Calculated properties

HSE gives ZnTe in F-43m a calculated bandgap of 2.24 eV. As measured, ZnTe (F-43m) has a band gap of 2.3 eV (bulk).

revTPSS predicts that TiMo2Sb in Ama2 (remark: doubtful: it includes the strain energy of another functional's geometry) has a formation energy from the elements of -0.31 eV/atom.

r²SCAN predicts that orthorhombic CdGePAs in I2$_1$2$_1$2$_1$ has a lattice parameter along the a axis of 5.824 angstrom, a b-axis length of 5.905 angstrom, a unit-cell parameter c of 11.08 angstrom, a calculated density of 5.073 g/cm3 and an average nearest-neighbour interatomic distance of 2.428 angstrom.

r²SCAN+D3(BJ) predicts that monoclinic Pt$_2$S$_2$SeTe in Pm (+1.5% shear strain between [010] and [100]) has a lowest ω$_{opt}$(Γ) (< 0 if imaginary) of 98.18 cm^-1.

PBE0 gives delafossite copper aluminum oxide in R$\bar{3}$m (+1.5% biaxial strain in the (10-10) plane) a calculated direct gap E$_g$,dir of 4.828 eV.

PET-OMat-S (machine-learned potential) gives cubic Be$_4$Te$_3$O in P$\bar{4}$3m a transverse acoustic velocity v$_T$ in polycrystalline form of 3.204 km/s and a Debye temperature Θ$_D$ from the average sound velocity of 403.9 K.

rev-vdW-DF2 gives Rh in I4/mmm a N(E) within ~0.2 eV of E$_F$ of 1.540 states/eV per atom and an average Fermi velocity of 5.150 10⁵ m/s.

rSCAN predicts that NbCoPb in F-43m (on the lattice of NbIrPb) has a maximum site-projected spin moment of 0.000 Bohr magnetons.